{"compound": "LiH2N", "space_group": "C2", "system": "neutral H vacancy (site 1 of 2), 32-atom cell", "method": "DFT-HSE06", "remark": "doubtful", "computed maximum gap around the Fermi energy [eV]": 2.692}
{"compound": "O6 Pb2 Ru1 Sn1", "space_group": "I4/m", "method": "r²SCAN+rVV10", "magnetic moment [μB per atom]": 0.20}